Simulation summary

Pb2ZrSnO6 in I4mm by MACE-MPA-0 (machine-learned potential) → E_form -2.06 eV atom⁻¹
B2 CoFe in Pm-3m by PBEsol → E_form -0.03 eV atom⁻¹
In3AsSb2 in Imm2 by PET-MAD-S 1.6 (machine-learned potential) → E_form -0.27 eV atom⁻¹
YSc2B3N6 in C2 by PBEsol → E_form -1.10 eV atom⁻¹
AuAl in Pnma by PBEsol → E_form -0.43 eV atom⁻¹; vs experiment: AuAl (phase not stated): formation enthalpy = -18.5 kcal/mol (298 K)
Cd5ZnS5Se in P3m1 by PBEsol → E_form -0.62 eV atom⁻¹
TiVSi2 in Cmmm by RPBE → E_form -0.38 eV atom⁻¹
Sc4O4TeSe in Cmmm by PBE (remark: doubtful: it includes the strain energy of another functional's geometry) → E_form -2.79 eV atom⁻¹
Al2InGaO6 in R3 by PBE (remark: doubtful: it includes the strain energy of another functional's geometry) → E_form -2.30 eV atom⁻¹
ThPdSn in F-43m by LDA → E_form -0.90 eV atom⁻¹
Mg2TiB6 in Cmmm by PET-OMat-S (machine-learned potential) → E_form -0.40 eV atom⁻¹
TiSSe in C2/m by PET-OMat-S (machine-learned potential) (remark: doubtful: it includes the strain energy of another functional's geometry) → E_form -1.17 eV atom⁻¹